Simulation summary

Sr₂KCsSTe₂ (space group Cm) by HSE06 -> mh* (harmonic average over directions) 0.506 m₀
ordered Sr₀.₇₅Ca₀.₂₅ZrO₃ (space group P-42m) by TM (remark: doubtful) -> mh* (harmonic average over directions) 1.091 m₀
Hg₂MgSe₃ (space group Imm2) by OFR2 (remark: doubtful: the gap is so narrow that the bands may be inverted) -> mh* (harmonic average over directions) 0.090 m₀
BiSbSe₂Te (space group R3m), nanosheet, 1L by r²SCAN+D3(BJ) -> mh* (harmonic average over directions) 0.486 m₀
Na₃Ba₂CaSb₂Bi (space group Amm2) by r2SCAN -> mh* (harmonic average over directions) 0.332 m₀, energy of mixing ΔE_mix (reference states: Na₃Ba₃Sb₂Bi and Na₃Ca₃Sb₂Bi, both in space group P-62m) 4.090 meV per atom
MnC2O6 (space group R-3), sheet, 4 layers by rVV10 (remark: doubtful: the result may have an error that comes from the set-up or the analysis) -> mh* (harmonic average over directions) 1.531 m₀
NiV2F12 (space group P-1) by LDA+U (remark: doubtful) -> mh* (harmonic average over directions) 7.227 m₀
Bi₂SrO₄ (space group R-3m) by r²SCAN+D3(BJ) -> mh* (harmonic average over directions) 1.547 m₀